First-principles data

rev-vdW-DF2 gives Al(CH3)2Cl adsorbed on Al-terminated Al3Ti(110) precovered with 3.6 CH3CH(CH3)O per nm² (1.4 nm² cell) (remark: the layer rearranges into a higher form than its reference, and a lower one may exist; an adsorbed state may be short-lived) a closest Cl(ads)–Al(surf) contact of 2.52 Å, a length of the longest Al-C bond within the adsorbed species of 1.99 Å and an intra-adsorbate Al–Cl bond length of 2.31 Å.